{"compound": "MnP-type NiSi", "space_group": "Pnma", "method": "GGA-PBEsol", "D(E_F) [states/eV per atom]": 0.261}
{"compound": "orthorhombic InAl₂Sb₃ (indium aluminum antimonide)", "space_group": "Imm2, #44", "system": "(010) facet, 13.5 Å thin film", "method": "GGA-PBE", "surface formation energy [J/m2]": 0.53}